Q: What does PET-MAD-S 1.6 (machine-learned potential) give for Cu1 Ru2 Ti3 (P4/mmm)?
A: The formation energy is -0.56 eV/atom.

Q: What does vdW-DF-cx give for Sc2IrAg (Fm-3m) (on the lattice of Sc2IrCu)?
A: The density of states within about 0.2 eV of the Fermi level is 0.581 states/eV per atom and the mean Fermi velocity is 4.846 10⁵ m/s.

Task: estimate the LAK result for Al2 In2 N1 Sb3 (R3m) (remark: doubtful: it includes the strain energy of another functional's geometry).
Answer: formation energy 0.04 eV/atom

Q: What does PBEsol give for lithium indium disulfide (P4̄m2)?
A: The static dielectric constant is 8.5.